ScTaO4 (space group Pnc2), holes
functional: r2SCAN + spin-orbit coupling
maximum power factor divided by relaxation time at 300 K: 16 ×10¹⁰ W/(m K² s)
maximum power factor divided by relaxation time at 600 K: 28 ×10¹⁰ W/(m K² s)
maximum power factor divided by relaxation time at 900 K: 33 ×10¹⁰ W/(m K² s)

Ca2Ta2O7 (space group C2/m), CB electrons
functional: r2SCAN + spin-orbit coupling
maximum power factor divided by relaxation time at 300 K: 13 ×10¹⁰ W/(m K² s)
maximum power factor divided by relaxation time at 600 K: 11 ×10¹⁰ W/(m K² s)
maximum power factor divided by relaxation time at 900 K: 8.9 ×10¹⁰ W/(m K² s)